DFT results

Q: What does LAK give for a stack of monoclinic ZrO2(010) between TiN(001) electrodes with 5.5 more O per nm² (interface 2) (remark: one small model of the interface; the same calculation in HSE06 failed its lab check)?
A: The electron barrier from the Fermi level to the oxide's CBM is 1.55 eV.

Q: What does LAK give for a stack of amorphous SiO2 between Ru(0001) electrodes with 1.1 more O per nm² (interface 1) (remark: one small model of the interface; the same calculation in HSE06 failed its lab check)?
A: The electron barrier from the Fermi level to the oxide's CBM is 2.76 eV.